DFT results

KZnScS$_{3}$ (space group Cmcm) | r2SCAN | magnetic moment: 0.0 μB per atom
Ba$_{2}$CdTe$_{3}$ (space group Pnma), gap: HSE06, wavelength: 589, thickness: 500 | an independent-particle absorption spectrum (r²SCAN+rVV10, shifted to HSE06's gap) | theoretical height of the onset of absorption above the band gap: 0.21 eV | refractive index at 589 nm: 2.83 | birefringence at 589 nm: 0.009
Sr3Ir2O9 (space group R-3c) | r2SCAN | free energy of adsorbed OH: 1.72 eV | overpotential of oxygen evolution: 1.15 V | free energy of the step from OH to O: 0.74 eV | distance from 1.6 eV of the free energy of the step from OH to O: 0.86 eV
Mn$_{2}$CoSn$_{3}$ (space group Cmmm), (001) facet | BEEF-vdW, on RPBE's structures | adsorption energy of O by BEEF-vdW: -0.48 eV
SrTh$_{31}$ (space group Pm$\bar{3}$m) | r2SCAN | magnetic moment: 0.0 μB per atom
KAlTe$_{2}$ (space group I4/mcm) | DD-RSH-CAM with spin-orbit coupling | theoretical band gap: 2.7 eV
Ba$_{3}$AlO$_{5}$ (space group Pnma), (201) facet | r2SCAN | surface energy: 0.7 J/m²
CoAsP (space group P2$_{1}$/c) | r2SCAN | bulk modulus: 158 GPa
Mg$_{6}$Ge$_{2}$Si (space group Immm) | HSE06 | magnetic moment: 0.0 μB per atom
Ba$_{2}$Hf$_{3}$O$_{8}$ (space group C2/m), Cu interstitial defect | r2SCAN (remark: may include the filling of a band) | binding energy of one added Cu atom: -3.52 eV
ordered Hg$_{0.25}$Cd$_{0.75}$S (space group P$\bar{4}$3m), H interstitial defect | a hydrogen-like model (on r²SCAN+rVV10's band mass) (remark: a hydrogen-like estimate) | defect's donor level by HSE06, below the conduction-band bottom: 0.01 eV | defect's deepest level by HSE06, from the nearer band edge: 0.01 eV
La$_{2}$PdCu$_{5}$ (space group P2$_{1}$/m) | r2SCAN | bulk modulus: 88 GPa
CaPd$_{5}$Ge$_{2}$ (space group I4/mmm), (100) facet | r2SCAN (remark: on (100), S next to Ca, H to Pd) | barrier to splitting adsorbed H2S in r2SCAN: 0.09 eV | transition-state energy for splitting H2S in r2SCAN: -0.573 eV
Nb$_{5}$W$_{3}$ (space group Cmmm), (001) facet | the study of adsorption in HSE06+D4 (starting from r²SCAN's structures) (remark: on one of two sides that nearly tie) | adsorption energy of N by HSE06+D4: -2.17 eV | adsorption energy of O by HSE06+D4: -2.44 eV | adsorption energy of N less that of O by HSE06+D4: 0.276 eV
BaZn$_{12}$ (space group I4/mmm), (101) facet | r2SCAN (remark: on the first side of (101), next to Ba and Zn) | energy of H2O's fragments side by side in r2SCAN: -0.56 eV
ZrCo$_{4}$Al (space group F$\bar{4}$3m), (100) facet | r2SCAN | work function: 4.5 eV
Bi2Ga4O9 (space group P21212) | r2SCAN | hole self-trapping energy: 0.614 eV | depth of the self-trapped hole's level: 1.76 eV
PbCd$_{2}$I$_{6}$ (space group R$\bar{3}$) | r²SCAN+rVV10 | magnetic moment: 0.0 μB per atom
ScNb$_{2}$O$_{6}$ (space group P2$_{1}$/c) | r2SCAN | magnetic moment: 0.1 μB per atom
Rb3SnBr6 (space group R-3) | r2SCAN | formation energy: -1.5 eV per atom
ZnAlPS (space group R3m), Sn on S's site | the study of a defect (r²SCAN, against HSE06's band edges) | defect's formation energy in mid-gap, under the growth that favours it: 2.81 eV
ordered BaHf$_{0.5}$Ti$_{0.5}$O$_{3}$ (space group Fm$\bar{3}$m), (211) facet | r2SCAN | surface energy: 1.3 J/m²
Zn$_{16}$Si$_{7}$CO$_{40}$ (space group Cm), (110) facet | r2SCAN | surface energy: 0.8 J/m²
Pt$_{6}$ZnSb (space group Fm$\bar{3}$m), (111) facet | PBEsol | surface energy: 1.5 J/m²
Ti4Nb3Mo2 (space group P-1), (010) surface | PBEsol | work function: 4.6 eV
Sc4TaRu5 (space group P4/mmm) | r²SCAN+rVV10 | volume: 16 Å³ per atom
kochkarite (PbBi$_{4}$Te$_{7}$) (space group P$\bar{3}$m1) | HSE06+D3 | formation energy: -0.3 eV per atom; vs lab value: formation enthalpy = -253 kJ/mol (298 K)
zincblende LiF | r2SCAN | change of the gap with temperature near 300 K at a fixed lattice, with r2SCAN's phonons: -1.396 meV/K
La$_{3}$YSc$_{4}$O$_{12}$ (space group Pm) | r2SCAN | bulk modulus: 170 GPa
Ba$_{7}$MgAs$_{16}$S$_{32}$ (space group P1) | HSEsol | formation energy: -0.8 eV per atom
Ti$_{3}$V$_{2}$Si$_{3}$ (space group P6$_{3}$/mcm) | PBEsol | density: 4.89 g/cm³ | energy above competing phases: -30 meV/atom | states at Fermi level: 0.81 per eV per atom
Mg$_{2}$Si (space group Pnma), C interstitial defect | r2SCAN | binding energy of one added C atom: -1.76 eV | volume that one added C atom takes up: 6.4 Å³ | change of the cell's net moment with one C atom added: 0.00 μB